reaction Ni(iPr-dad)2(g) + AlH3(N(CH3)3)(g) → NiAl(s) + 2 iPr-dad(g) + N(CH3)3(g) + 3/2 H2(g), iPr-dad: 1,4-diisopropyl-1,4-diazabutadiene; r2SCAN+rVV10//rev-vdW-DF2 (remark: this method missed its lab check, putting depositions too far uphill); electronic reaction energy -0.38 eV; reaction free energy with each gas at 1 bar (200 °C) -2.43 eV; reaction free energy with each gas at 1 bar (300 °C) -2.82 eV; reaction free energy with each gas at 1 bar (400 °C) -3.22 eV